Calculated properties

ωB97X-D3(BJ) gives gaseous VO(OiPr)⁻ (quartet, anion of: isopropoxooxovanadium) a shortest V–O bond length (central atom to ligand) of 1.639 Å, a longest V–O distance from the central atom to a ligand of 1.893 Å and a θ(O–V–O) of 140 °.

ωB97X-D3(BJ) gives gaseous VO(OH) (name: hydroxooxovanadium) a shortest V–O bond length (central atom to ligand) of 1.591 Å, a longest V–O distance from the central atom to a ligand of 1.844 Å and a θ(O–V–O) of 156 °.

ωB97X-D3(BJ) predicts that gaseous VO(OH)⁺ (doublet, cation of: hydroxooxovanadium) has a shortest V–O bond length (central atom to ligand) of 1.523 Å, a longest V–O distance from the central atom to a ligand of 1.724 Å and a θ(O–V–O) of 121 °.

PBE0-D3(BJ) gives gaseous VO(OMe)3 a shortest V-O bond length (center to ligand) of 1.563 Å, a maximum V-O distance between the central atom and its ligands of 1.755 Å, an intrinsic atomic orbital (IAO) charge of the central V atom of 1.50 e and a q(V) of the central atom from Bader analysis of 2.28 e.